DFT results

According to r²SCAN+rVV10, the reaction Ge-O + H2 → Ge-H + H-O of one molecule with one Ge-O bond in amorphous GeO2 (at one 1.77 Å bond picked for a low transition state and for a low product, with the attacked Ge bonded to 4 O, and the leaving O to 2 Ge at an angle of 114° to the bond) (remark: a learned potential made the glass; reducing the cations instead may be far more favourable) has a zero-point vibrational energy (ZPVE) correction to the saddle-point energy relative to the free molecule and the gas-free glass of 0.11 eV and a change in zero-point energy on reaction (from the free molecule and the empty glass) of 0.25 eV.
At the r²SCAN + T-matrix and Boltzmann transport level, Hf substituting for Ga in β-gallium oxide (octahedral Ga site, +1 charge state, free-carrier scattering neglected, defect concentration 1×10²⁰ cm⁻³, directionally averaged) (remark: this method missed its lab check on dopants that give free carriers; the defect's scattering is probably a little low) shows a k$_{L}$ (T = 200 K) of 22.2 W m⁻¹ K⁻¹, a k$_{L}$ (T = 400 K) of 11.1 W m⁻¹ K⁻¹ and a k$_{L}$ (T = 600 K) of 7.58 W m⁻¹ K⁻¹.
At the PBE0-D3(BJ)//ωB97X-D3(BJ) level, the gas-phase ion-pair formation e⁻ + AlMe(nPr) → Al(nPr)⁺ + CH3⁻ + e⁻ (remark: not checked against measurements) shows a 0 K thermochemical limit for the reaction of 9.25 eV.
According to DFT (PBEsol), As$_{7}$Ni$_{12}$Y$_{2}$ [P-6] (structure optimized with r2SCAN) has a ⟨v$_{F}$⟩ of 2.03 ×10⁵ m/s.
According to r²SCAN+rVV10, the reaction Ru(EtCp)2 → C14H17Ru* + H* (by C-H scission; Ru(EtCp)2 = bis(ethylcyclopentadienyl)ruthenium) at a full inhibitor layer of pyridine (bound by pyridine → pyridine*; 2.5 per nm²) on clean Ru(0001) (surface cell area 1.57 nm²) (remark: other bonds change too; the inhibitors move aside, over an unknown barrier) has a partial charge of the reacting C atom at the transition state from Bader analysis of -0.29 e and a partial charge of the reacting H atom at the transition state from Bader analysis of 0.00 e.
According to PBE0-D3(BJ)//ωB97X-D3(BJ), the gas-phase dissociative ionization e⁻ + InH2(NMe2) → InH2 + NMe2⁺ + 2 e⁻ (remark: not checked against measurements; a ground state's spin is unsure; the ion is taken intact, though it has a lower isomer) has a 0 K thermochemical limit for the reaction of 11.25 eV.
According to r²SCAN-D4//ωB97X-D3(BJ), gaseous Ni(O)H (name: hydridooxonickel) (remark: not checked against measurements; a ground state's spin is unsure) has an IP_vert of 10.66 eV, an adiabatic ionisation potential (AIP) for forming the rearranged cation of 6.80 eV, a vertical EA of 2.65 eV and an adiabatic electron affinity of 2.70 eV.
According to PBEsol on HSE06 geometries, a pair made of B substituting for Si and N substituting for O in α-quartz silica (charge +1, spin 1/2, about C1 symmetry, nucleus: Si with 3 O at 1.59 to 1.60 Å and 1 N at 1.89 Å, 1.89 Å from the atom with the most spin) (remark: the isotropic part lacks core polarization) has a ²⁹Si a$_{iso}$ of 21.7 MHz and a ²⁹Si dipolar hyperfine coupling T (A∥ = a$_{iso}$ + 2T) of 0.48 MHz.
At the r²SCAN+rVV10 level, an N atom (bonded to H, C and N, and to Mo of the surface) of intact adsorbed benzotriazole on clean Mo(110) (coverage = 0.89/nm2) shows a d_N-H of 1.02 Å, a d_N-C of 1.43 Å, a N–N bond length of 1.51 Å, a length of the N-Mo bond to the substrate of 2.23 Å and a height above the topmost non-hydrogen atom of the adsorbate-free surface of 2.1 Å.
According to B2GP-PLYP-D3(BJ)//ωB97X-D3(BJ), the gas-phase dissociative electron attachment e⁻ + AlMe2(dmp) → AlMe(dmp)⁻ + CH3 (dmp: 3-dimethylaminopropyl) (remark: not checked against measurements) has a 0 K thermochemical limit for the reaction of 3.47 eV.
According to HSE06 hybrid DFT, V_O in a-In-Ga-Zn-O (In:Ga:Zn = 4:2:3) (sample average) (remark: a learned potential made the glass; not checked against measurements) has a long-range diffusion barrier relative to the most stable site, q = +2 of 1.46 eV.
At the TASK level, a regular Si-Si bond with added F near the interface of Si4O5N2 on Si(001) (1.0 Å on the silicon side of interface no. 1) (remark: one site in one model; shallow levels aren't counted; the defect moves or rebonds away from this site) shows a stable charge state q for E$_{F}$ = E$_{V}$ (Si) of 1 e and a stable charge state at the Si CBM of -1 e.
At the transition-state theory on HSE06-D3(BJ)//r²SCAN+rVV10 level, trichloro(cyclopentadienyl)hafnium adsorbed on a full inhibitor layer of (dimethylamino)trimethylsilane (bound by SiMe3(NMe2) + H* → SiC3H9* + C2H7N; 2.5 per nm²) on amorphous HfO2 with 6.7 OH per nm² (1.19 nm² cell) (remark: not checked against measurements; one patch of a glass that a learned potential made; with estimated vibrations) shows an Arrhenius activation energy of molecular desorption at 250 °C of 0.82 eV, a log10 of the first-order rate constant for molecular desorption in s⁻¹ at 150 °C of 7.9, a log10 of the first-order rate constant for molecular desorption in s⁻¹ at 250 °C of 9.8 and a log10 of the first-order rate constant for molecular desorption in s⁻¹ at 350 °C of 11.1.
At the r²SCAN-D4//PBE0-D3(BJ) level, the gas-phase reaction Ge(dmamp)2 + H2O → Ge(OH)(dmamp) + Hdmamp (dmamp: 1-dimethylamino-2-methyl-2-propoxo) (remark: not checked against measurements) shows a molar enthalpy of reaction, Δ_rH_m, at 298 K of 17.4 kJ/mol.
According to r²SCAN ΔSCF, a Zn atom (neighbours O at 1.93, 1.95, 1.99 and 2.12 Å; nearest metal Ga at 3.22 Å) in amorphous phase of InGaZnO$_{4}$ (270 K/ps quench) (sample 7, generated by quenching, no defect introduced) (remark: not checked against measurements; a learned potential made the glass) has a Zn 2p core-level shift (CLS) from the mean Zn binding energy in the pristine film of -0.31 eV.
According to rev-vdW-DF2//r²SCAN+rVV10, atomic F adsorbed on Si0.5Ge0.5(100)-(2×1), with one H on each dimer atom (adsorbate loading of 0.82 per nm²) (remark: not checked against measurements; one random arrangement of the alloy; a bond of the surface opens) has an adsorption energy, defined as E(adsorbate/surface) − E(surface) − E(free adsorbate) of -4.08 eV and an E$_{ads}$ (vs. ½ F$_{2}$) of -2.90 eV.
At the r2SCAN meta-GGA level, a Zn atom (bonded to 4 O; 3.50 Å from the defect) at interstitial H (charge -1; as H on metal; nearest metals Zn at 1.7 Å, In at 2.0 Å, Zn at 3.0 Å, In at 3.0 Å and Zn at 3.5 Å) in amorphous 2:1:3 indium-gallium-zinc oxide (remark: such values missed their lab check; a learned potential made the glass; usually not the lowest form at this charge) shows a QCC C_Q for Zn-67 of -25.3 MHz and an asymmetry parameter η of the electric field gradient tensor of 0.76.
According to ωB97M-V/SMD//B3LYP-D4, the aqueous cleavage of the Si-N bond of SiCl(OH)2-NHSiH3 (a cluster model of nitride with leftover Cl) by H3PO4 (3 further explicit waters, etchant at 1 mol/L, associative path) (remark: this method missed its lab check; the change with temperature is unreliable; ωB97M-V's Si-N barriers are far below those from measured etch rates) has a Gibbs free energy barrier at 80 °C (largest rise from the reactants or any preceding minimum) of 50.8 kJ/mol, a log10 of the Eyring rate constant per bond (s⁻¹) at 80 °C and 1 M etchant of 5.4, a Gibbs free energy barrier at 160 °C (largest rise from the reactants or any preceding minimum) of 68.4 kJ/mol and a log10 of the Eyring rate constant per bond (s⁻¹) at 160 °C and 1 M etchant of 4.7.
According to r²SCAN+rVV10, Pca2₁ HfO$_{2}$ with 6.25% Al on cation sites, compensated by vacancies on 1.56% of O sites (zero external stress, random alloy modelled by one Hf$_{30}$Al$_{2}$O$_{63}$ SQS) has a crystal density of 10.138 g/cm^3 and an effective infrared-active mode frequency of 290 cm⁻¹.
At the PBE0-D3(BJ) level, the gas-phase reaction SnCl3(NEt2) → SnCl3 + NEt2 shows a length of the Sn-N bond to the dissociating ligand before dissociation of 2.004 Å, a total Wiberg-Mayer bond order to the dissociating ligand of 0.84, a relaxed force constant of the dissociating bond of 263 N/m, a q$_{Bader}$(LG), reactant (LG = leaving group) of -0.40 e and a vertical electronic dissociation energy (unrelaxed fragments) of 256 kJ/mol.
According to r²SCAN+rVV10, Y-doped rocksalt Al$_{0.67}$Sc$_{0.33}$N with 4.17% of the cation sites substituted (zero external stress, random alloy modelled by one Al$_{30}$Sc$_{16}$Y$_{2}$N$_{48}$ SQS) (remark: this method missed its lab check) has a relative energy (wurtzite phase = 0) of 132.2 meV per formula unit.
According to r²SCAN+rVV10, one H2 molecule in methyl-terminated OSG (SiCOH) with Me/Si = 1.0 (Si$_{22}$C$_{22}$O$_{33}$H$_{66}$ cell) (at the migration bottleneck of one glass model, centred 1.28 Å from the nearest atom before gas insertion, tightest contact 2.20 Å from guest H to host H) (remark: the glass is a bond-switching model) has a hopping distance for the barrier crossing of 4.5 Å, a largest shift in position of a glass atom from before to after the hop of 2.2 Å, an energy barrier for that single jump from its higher-energy side at coarser settings of 0.09 eV and an energy barrier for that single jump from its lower-energy side at coarser settings of 0.29 eV.
At the transition-state theory on optB88-vdW//r²SCAN+rVV10 (no better than guessing on published processes) level, the initial uptake of MoCl5 after the inhibitor imidazole (100 Pa; a full layer wherever it stays) on bare Mo(110) versus amorphous Si$_{3}$N$_{4}$ with surface densities of 4.3 nm⁻² NH$_{2}$ and 4.3 nm⁻² NH (10 Pa precursor partial pressure) (remark: r2SCAN+rVV10 missed its lab check on sticking probabilities; first steps on ideal surfaces, not a film's selectivity; one patch of a glass that a learned potential made; the slab has a lower form; this approach missed its lab check on selectivity; uptake on Mo(110) may be too high; uptake on Si3N4 is rough) shows a log10(R_Mo(110)/R_Si$_{3}$N$_{4}$) for uptake at 250 °C of 0.0, a log10(R_Mo(110)/R_Si$_{3}$N$_{4}$) for uptake at 400 °C of 0.0 and a log10(R_Mo(110)/R_Si$_{3}$N$_{4}$) for uptake at 550 °C of 0.4.
At the LDA on r²SCAN+rVV10 geometries level, ferroelectric orthorhombic (Pca2_1) Hf$_{0.5}$Zr$_{0.5}$O$_{2}$(111) sandwiched between short-circuited Au(111) electrodes (monodomain ordered-alloy ferroelectric 6 cation layers thick, fcc Au constrained to its in-plane lattice, abrupt interfaces, polarization with respect to Fm-3m fluorite) (remark: the same calculation in HSE06 missed its lab check; the electrode is strained by up to 7.2%; an electrode reconstructed) shows an electron Schottky barrier height with polarization pointing away from the interface of 2.19 eV, an electron SBH at the interface on the head side of the polarization vector of 1.85 eV, a hole SBH at the interface on the tail side of the polarization vector of 1.79 eV and a hole Schottky barrier height with polarization pointing toward the interface of 2.13 eV.